DFT results

At the DFT-PBE level, Ga substituting for Al (9-fold site) in NiAl3 (Pnma) (4.17% Ga) shows a density of states N(E) averaged over approximately EF ± 0.4 eV of 0.294 states/eV per atom.
At the MACE-MPA-0 (machine-learned potential) level, LaTiO₃ (R3̄c, #167) shows a ΔHf of -3.38 eV per atom.